First-principles data

When Sb-121 Moessbauer spectrometry of MnSbS₃ (Pnma, no. 62) is calculated with r2SCAN+rVV10, the Sb IS vs. InSb is -5.85 mm/s, the quadrupole coupling eQV_zz at the Sb site is 9.02 mm/s, the EFG Vzz (Sb) is -20.6 ×10²¹ V/m² and the Sb quadrupolar asymmetry parameter ηQ is 0.22.

When BaAgAlF₆ (P312, no. 149) is calculated with r2SCAN + spin-orbit coupling, the spin-splitting energy ΔE (VB) is 0.00 meV and the spin-orbit-induced spin splitting in the conduction band is 0.00 meV.

We ran r2SCAN meta-GGA on CaRh₂In (P4/mmm, no. 123) and found that its C_abs/V of a small sphere in water (400–700 nm) is 22 μm²/μm³ and its C_abs/V of a small sphere in water (700–1350 nm) is 6.3 μm²/μm³.

When Fe3Co4Ge (P4/mmm) is calculated with r2SCAN meta-GGA, the C_abs/V of a small sphere in water (400–700 nm) is 13 μm²/μm³ and the C_abs/V of a small sphere in water (700–1350 nm) is 5.8 μm²/μm³.

We ran r2SCAN+U on Ba2MnB6O12 (R-3) and found that its number of 5p electrons per barium atom in filled states is 5.9, its occupied Ba 5p band center relative to the valence band maximum is -11.70 eV, its number of 3d electrons per manganese atom in filled states is 5.2, its occupied Mn 3d band center relative to the valence band maximum is -1.95 eV, its number of 2p electrons per boron atom in filled states is 1.1 and its occupied B 2p band center relative to the valence band maximum is -6.51 eV.

When RbAg(HF₂)₂ (I222, no. 23) is calculated with r2SCAN meta-GGA, the electron effective mass for density of states calculations is 0.60 m_0, the effective density of states in the conduction band at 300 K is 1.2e+19 per cm³, the energy distance from the lowest conduction band to the next is 4.83 eV, the hole effective mass mp* is 14 m_0, the valence band DOS mass is 11 m_0 and the NV (300 K) is 8.8e+20 per cm³.

When indium monoselenide (Pmmn, no. 59) is calculated with r2SCAN+rVV10, the ρλ product along the least favorable axis is 229 ×10⁻¹⁶ Ω m².

When Au₄SnP₁₀ (R3m, no. 160) is calculated with HSE06 hybrid DFT, the calculated bandgap is 0.0 eV.

We ran r2SCAN+U shifted to the HSE06 gap on MgUF₆ (Fm3̄m, no. 225) and found that its photon energy hν at the 10 per micron onset of direct absorption is 6.96 eV, its direct-transition absorption coefficient α(589 nm) is 0.00 per μm and its theoretical maximum power conversion efficiency of a 0.5 μm thick solar cell from direct absorption is 0.1 %.

We ran r2SCAN meta-GGA on CrSi₄P₄ (P1, no. 1) and found that its mean Bader charge on chromium atoms is 0.82 e, its mean Bader charge on silicon atoms is 1.37 e and its mean Bader charge on phosphorus atoms is -1.57 e.

When HfTi₂Si₂ (P4/mbm, no. 127) is calculated with r2SCAN meta-GGA, the rigidity modulus is 106 GPa, the E is 257 GPa, the ν is 0.21, the mass density is 6.85 g/cc, the bulk modulus is 146 GPa and the universal anisotropy index A^U is 0.30.

We ran r2SCAN meta-GGA on CoSn-type NiIn and found that its reflectance at 450 nm is 45 %, its reflectance at 550 nm is 56 %, its reflectance at 633 nm is 59 % and its reflectance at 650 nm is 60 %.

When CaAu₈In₂ (C2/m, no. 12) is calculated with r2SCAN meta-GGA, the magnitude of CQ(In) is 90.9 MHz and the In NQR frequency ν_NQR (highest line) is 14.3 MHz.

When TlMnPdCl₆ (P1, no. 1) is calculated with HSE06 hybrid DFT, the calculated minimum direct band gap is 1.67 eV.

When Sr2BiAlO6 (I4/m) is calculated with r2SCAN meta-GGA, the effective mass of conduction electrons within the a–b plane is 0.43 m_0 and the electron effective mass along the c axis is 0.35 m_0.

When CaScNi₂P₂ (P3̄m1, no. 164) is calculated with r2SCAN meta-GGA, the wavelength at the reflectance minimum is 610 nm and the minimum reflectance of the dip is 39 %.

When Cs₃TbTm₂Se₆ (C2/m, no. 12) is calculated with r2SCAN+rVV10, the valence-band separation Ev1 − Ev2 is 0.00 eV.

When InGa₂Sn₃ (Pn3̄m, no. 224) is calculated with r2SCAN meta-GGA, the wavelength at the reflectance minimum is 430 nm and the minimum reflectance of the dip is 71 %.

When cubic Laves phase TmPt₂ is calculated with r2SCAN meta-GGA, the density of states at the Fermi level is 0.56 per eV per atom.

When K₂PuSi₂O₆ (R3̄m, no. 166) is calculated with r2SCAN meta-GGA, the Si–O nearest-neighbor distance is 1.63 Å, the Pu–O nearest-neighbor distance is 2.23 Å and the K–O nearest-neighbor distance is 2.99 Å.

When HfCuAuAl (F-43m) is calculated with r2SCAN meta-GGA, the rigidity modulus is 32.8 GPa, the E is 91.8 GPa, the ν is 0.40, the mass density is 11.9 g/cc, the bulk modulus is 154 GPa and the universal anisotropy index A^U is 2.0.

We ran r2SCAN meta-GGA on UTiNb₂O₁₀ (Fddd, no. 70) and found that its number of 4d electrons per niobium atom in filled states is 2.5, its occupied Nb 4d band center relative to the valence band maximum is -3.46 eV, its number of 2p electrons per oxygen atom in filled states is 4.7 and its occupied O 2p band center relative to the valence band maximum is -2.20 eV.

When Ni₇PdSi₈ (P1̄, no. 2) is calculated with r2SCAN meta-GGA, the Ni 3d PDOS at EF (states/eV/Ni atom) is 0.28, the Pd 4d PDOS at EF (states/eV/Pd atom) is 0.12 and the Si 3p PDOS at EF (states/eV/Si atom) is 0.19.

When P₂Te₃O₁₁ (P2₁/c, no. 14) is calculated with r2SCAN + spin-orbit coupling, the spin-splitting energy ΔE (VB) is 0.00 meV, the linear-in-k valence-band spin-splitting parameter is 0.00 eV Å, the spin-orbit-induced spin splitting in the conduction band is 0.00 meV and the k-linear conduction-band spin-splitting coefficient is 0.00 eV Å.

We ran r2SCAN meta-GGA on Ti₃NbIn₂ (P3̄m1, no. 164) and found that its EFG Vzz (Nb) is -1.50 ×10²¹ V/m², its Nb quadrupolar asymmetry parameter ηQ is 0.00, its magnitude of CQ(Nb) is 11.6 MHz, its Nb NQR frequency ν_NQR (highest line) is 1.93 MHz, its EFG Vzz (In) is 2.49 ×10²¹ V/m² and its In quadrupolar asymmetry parameter ηQ is 0.00.

We ran r2SCAN meta-GGA on Mg₃RhGa₄ (C2/m, no. 12) and found that its average Bader volume of Mg is 7.3 Å³, its average Bader volume of Rh is 25.0 Å³ and its average Bader volume of Ga is 24.4 Å³.

We ran r2SCAN meta-GGA on Gd₂InSbO₇ (Imma, no. 74) and found that its electron effective mass along the b axis is 0.38 m_0, its electron effective mass along the c axis is 0.39 m_0 and its me* along a is 0.40 m_0.

When C₁₄H₈N₂S₂ (P2₁/c, no. 14) is calculated with r2SCAN+rVV10, the number of 2p electrons per carbon atom in filled states is 2.8, the occupied C 2p band center relative to the valence band maximum is -5.07 eV, the number of 1s electrons per hydrogen atom in filled states is 0.7, the occupied H 1s band center relative to the valence band maximum is -6.01 eV, the number of 2p electrons per nitrogen atom in filled states is 3.5 and the occupied N 2p band center relative to the valence band maximum is -3.93 eV.

When Y₂MnRh₃ (R3̄m, no. 166) is calculated with r2SCAN meta-GGA, the ρλ product along the least favorable axis is 23.4 ×10⁻¹⁶ Ω m².

We ran r2SCAN meta-GGA on Sc₂TiCu (P4/mmm, no. 123) and found that its bare intraband plasma frequency ħω_p is 2.92 eV, its minimum unscreened plasma energy over polarizations is 2.35 eV, its lowest plasmon energy is 13.45 eV, its quasi-static Q_LSPR (−ε1/ε2) at 633 nm is 0.19, its solar absorptance αs (opaque) is 42 % and its fraction of daylight transmitted by a 10-nm-thick film is 29 %.

When Ba₃Y₂OsO₉ (P3̄m1, no. 164) is calculated with r2SCAN meta-GGA, the average Bader volume of Ba is 23.6 Å³, the average Bader volume of Y is 11.8 Å³, the average Bader volume of Os is 9.9 Å³ and the average Bader volume of O is 14.1 Å³.

When BiHfSe (P3m1, no. 156) is calculated with r2SCAN+rVV10, the ρλ product along the least favorable axis is 211 ×10⁻¹⁶ Ω m².